{"formula": "hexagonal MoRu3", "sg": "P-6m2", "xc": "r2SCAN", "ħΩ_p [eV]": 7.1, "RMS Fermi speed [×10⁶ m/s]": 0.53, "electron–phonon coupling-weighted log-average phonon energy ħω_log [meV]": 19, "ħω̄_2 [meV]": 21, "EPC constant λ × second moment of the phonon energy ⟨ω²⟩ [meV²]": 360, "phonon energy at 50% of the integrated e-ph coupling strength λ [meV]": 20}
{"formula": "rhombohedral Cu6Zn", "sg": "R-3", "xc": "r2SCAN", "ħΩ_p [eV]": 9.2, "RMS Fermi speed [×10⁶ m/s]": 1.17, "electron–phonon coupling-weighted log-average phonon energy ħω_log [meV]": 17, "ħω̄_2 [meV]": 20, "EPC constant λ × second moment of the phonon energy ⟨ω²⟩ [meV²]": 63, "phonon energy at 50% of the integrated e-ph coupling strength λ [meV]": 18}
{"formula": "tetragonal BiMgZr", "sg": "P4/nmm", "xc": "r2SCAN", "ħΩ_p [eV]": 2.9, "RMS Fermi speed [×10⁶ m/s]": 0.59, "spin-summed Fermi-level DOS [per eV per atom]": 0.23, "λ_e-ph": 0.11, "transport e-ph coupling strength (λ_tr)": 0.13, "phonon energy at which the cumulative transport electron-phonon coupling reaches half its total [meV]": 19}
{"formula": "tetragonal BMg2Pt5", "sg": "I4mm", "xc": "PBEsol + SOC", "ω_p (E ∥ a) [eV]": 4.0, "c-axis plasma frequency [eV]": 3.5}
{"formula": "Ca2IrAl3", "sg": "P63/mmc", "xc": "r2SCAN", "ω_p (E ∥ a) [eV]": 3.4, "c-axis plasma frequency [eV]": 3.2}
{"formula": "B2 HfRu", "sg": "Pm-3m", "xc": "r2SCAN", "ħΩ_p [eV]": 4.2, "RMS Fermi speed [×10⁶ m/s]": 0.82, "spin-summed Fermi-level DOS [per eV per atom]": 0.17, "λ_e-ph": 0.11, "transport e-ph coupling strength (λ_tr)": 0.10, "phonon energy at which the cumulative transport electron-phonon coupling reaches half its total [meV]": 21}
{"formula": "YNiIn2", "sg": "Cmcm", "xc": "r2SCAN", "ħΩ_p [eV]": 3.7, "RMS Fermi speed [×10⁶ m/s]": 0.52, "spin-summed Fermi-level DOS [per eV per atom]": 0.40, "λ_e-ph": 0.26, "transport e-ph coupling strength (λ_tr)": 0.27, "phonon energy at which the cumulative transport electron-phonon coupling reaches half its total [meV]": 13}
{"formula": "tetragonal Al2Au2Sr", "sg": "P4/nmm", "xc": "r2SCAN", "ω_p (E ∥ a) [eV]": 5.6, "c-axis plasma frequency [eV]": 3.5}
{"formula": "CaYPt2", "sg": "P4/mmm", "xc": "r2SCAN", "ω_p (E ∥ a) [eV]": 6.1, "c-axis plasma frequency [eV]": 6.2}
{"formula": "tetragonal As2ErNi4", "sg": "P4_2/mnm", "xc": "r2SCAN", "ω_p (E ∥ a) [eV]": 2.4, "c-axis plasma frequency [eV]": 3.7}
{"formula": "rhombohedral Al2C3Zr5", "sg": "R-3m", "xc": "r2SCAN", "ħΩ_p [eV]": 3.5, "RMS Fermi speed [×10⁶ m/s]": 0.54, "spin-summed Fermi-level DOS [per eV per atom]": 0.27, "λ_e-ph": 0.35, "transport e-ph coupling strength (λ_tr)": 0.39, "phonon energy at which the cumulative transport electron-phonon coupling reaches half its total [meV]": 15}
{"formula": "hexagonal Al3Ca3Ge2Pt", "sg": "P-62m", "xc": "r2SCAN", "ω_p (E ∥ a) [eV]": 3.5, "c-axis plasma frequency [eV]": 2.9}